Calculated properties

Ba2Sr2As2O in I4/mmm (on the lattice of Ba2Ca2As2O) was studied in DFT (r2SCAN), where its calculated band gap equals 0.70 eV.